Task: estimate the HSE06+D3(BJ) result for Te3SeO8 (Pm, no. 6) (remark: doubtful: the cell and its end members may not have kept one structure).
Answer: formation energy referenced to the Pmc21 phases of SeO2 and TeO2 0.912 meV atom⁻¹